Formula  System  Functional  Remark  Result
zircon (ZrSiO4)  complex formed by La substituting for Zr and a missing O atom (La(Zr)–v(O)), charge 0, spin 1/2, about Cs symmetry, nucleus: O with 1 Si at 1.61 Å and 2 Zr at 2.22 to 2.26 Å, 1.61 Å from the atom with the most spin  PBEsol on HSE06 geometries  this charge is never the stable one  isotropic ¹⁷O hyperfine coupling a -48.7 MHz; axial ¹⁷O hyperfine coupling b (A∥ = a + 2b) -13.6 MHz; quadrupole coupling eQVzz/h of ¹⁷O 3.21 MHz; net spin on the atom (in its Voronoi cell) 0.088 electrons
bare GaAs(110)  etch step *GaF + F2(g) → *GaF-F + F (on 1 As), where F is shared with Ga (F2 splitting its F-F bond; once the site has reacted with 1 F2), 1.35 nm² cell  r²SCAN+rVV10  not checked against measurements; a barrierless path may exist; a higher saddle may lie on the way; a lower path may exist; the molecule first splits at other atoms; the saddle covers only a later part of the step; the saddle covers only part of the step  reverse barrier 0.04 eV